DFT results

With DFT-r2SCAN, we obtain for rhombohedral Ba3Pt7Au2 [#166] a Ba 5p orbital occupancy per atom of 6.0, a mean energy of the filled barium 5p states measured from the Fermi level of -13.26 eV, a Pt 5d orbital occupancy per atom of 9.2, a mean energy of the filled platinum 5d states measured from the Fermi level of -2.82 eV, an Au 5d orbital occupancy per atom of 9.7 and a mean energy of the filled gold 5d states measured from the Fermi level of -4.45 eV. Calculations on monoclinic SrMoO3(HAsO4)·H2O [#15] with DFT-r2SCAN yield a mean Bader basin volume V_Bader of Sr of 17.4 Å^3, a mean Bader basin volume V_Bader of Mo of 9.4 Å^3, a mean Bader basin volume V_Bader of H of 2.2 Å^3, a mean Bader basin volume V_Bader of As of 7.3 Å^3 and a mean Bader basin volume V_Bader of O of 16.0 Å^3. Calculations on orthorhombic Zr2Rh2Zn [#71] with DFT-r2SCAN yield an unscreened Drude plasma energy of 4.19 eV, a smallest principal Drude plasma energy ħω_p of 3.46 eV, a lowest plasmon excitation energy of 13.49 eV, a solar absorptance at zero transmittance of 43 %, a T_lum (film thickness 10 nm) of 27 % and a hyperbolic spectral bandwidth Δ(ħω) of 0.00 eV. Calculations on orthorhombic Mg2Rh3Si [#65] with DFT-r2SCAN yield a stiffness matrix element C11 of 290 GPa, a stiffness matrix element C12 of 115 GPa, a stiffness matrix element C13 of 97.6 GPa, a stiffness matrix element C22 of 295 GPa, a stiffness matrix element C23 of 97.4 GPa and a stiffness matrix element C33 of 253 GPa. Calculations on hexagonal Y8AgIn3 [#186] with DFT-r2SCAN yield an enthalpy of formation of -0.43 eV atom⁻¹. With DFT-r2SCAN, we obtain for La2NbRh4As3 [P-4m2] a mean imaginary dielectric constant ε₂ due to interband transitions at wavelengths of 800 to 2500 nm of 23. With DFT-r2SCAN, we obtain for rhombohedral Rb3Pt2O6 [#148] an ωp of 0.88 eV, an rms electron group velocity at EF of 1.76 ×10⁵ m/s, an interconnect figure of merit ρλ of 125 ×10⁻¹⁶ Ω m², a plasma frequency along the direction where it is lowest of 0.11 eV, a maximum plasma frequency of 1.51 eV and a resistivity–mean free path product along the best axis of 42.6 ×10⁻¹⁶ Ω m². With DFT-r2SCAN, we obtain for tetragonal LaRh2GaSi [#129] a hyperbolic spectral bandwidth Δ(ħω) of 0.00 eV and a mean imaginary dielectric constant ε₂ due to interband transitions at wavelengths of 800 to 2500 nm of 34. Calculations on orthorhombic NbRhGe [#62] with DFT-r2SCAN (remark: metallic, and in good metals electrons carry most of the heat) yield a bulk/shear modulus ratio of 2.24, a longitudinal sound velocity vL of 6.05 km s⁻¹, a shear wave velocity of 3.20 km s⁻¹, a Debye-averaged speed of sound of 3.58 km s⁻¹, a Debye temperature θD of 428 K and a theoretical minimum κL of 1.1 W/mK. Calculations on rhombohedral Mg3In2S6 [#146] with r2SCAN+rVV10 yield an effective mass of electrons of 0.29 m_0. Calculations on Li3Cr2TiSe6 [C2/m] with r2SCAN shifted to the HSE06 gap yield a theoretical offset of the absorption onset above the band gap of 0.10 eV, a direct optical absorption onset E_onset at 10 μm⁻¹ of 1.67 eV, an absorption coefficient at 589 nm from direct transitions of 11 per μm and an ideal solar cell efficiency for a 0.5 μm thick absorber with direct absorption only of 28.5 %. Calculations on tetragonal Mg9InAl2 [#123] with DFT-r2SCAN yield a mean Bader basin volume V_Bader of Mg of 10.0 Å^3, a mean Bader basin volume V_Bader of In of 53.2 Å^3 and a mean Bader basin volume V_Bader of Al of 55.5 Å^3. With DFT-r2SCAN, we obtain for tetragonal BaCoIrGe2 [#119] an elastic shear modulus of 43.0 GPa, an elastic modulus (E) of 107 GPa, a Poisson coefficient of 0.24, a ρ of 8.59 g/cm³, an inverse volume compressibility of 64.4 GPa and an elastic anisotropy index Aᵁ of 1.1. With DFT-r2SCAN, we obtain for orthorhombic La2Ir [#62] an ωp of 2.84 eV, an rms electron group velocity at EF of 3.22 ×10⁵ m/s, an interconnect figure of merit ρλ of 21.2 ×10⁻¹⁶ Ω m², a plasma frequency along the direction where it is lowest of 2.49 eV, a maximum plasma frequency of 3.41 eV and a resistivity–mean free path product along the best axis of 14.5 ×10⁻¹⁶ Ω m². Calculations on cubic AgRh2S4 [#227] with DFT-r2SCAN yield a Bader partial charge averaged over Ag sites of 0.47 e, a Bader partial charge averaged over Rh sites of 0.63 e and a Bader partial charge averaged over S sites of -0.43 e. Calculations on tetragonal Ti5SiB2 [#140] with DFT-r2SCAN yield a magnetic moment on the silicon atom of -0.05 μB and a magnetic moment on the boron atom of -0.06 μB.